H at the Ir/TaN coincidence phase boundary, (111) plane of Ir against the N-terminated (0001) plane of WC-type TaN, on the most open Ir position, 1 solute per 1.02 nm², 16:13 surface-cell ratio, 13.9° in-plane rotation, TaN under 2.7% and 2.7% strain
functional: r2SCAN meta-GGA
remark: not checked against measurements; an idealized interface, with no sites tried inside the TaN; the solute relaxes over 1 Å off that site
E_seg relative to an interstitial site in bulk Ir (negative if bound): -1.48 eV